First-principles data

CF3CHO adsorbed on Ir(100) was studied in rev-vdW-DF2, where its intramolecular C–F bond length of the adsorbed species equals 1.35 Å.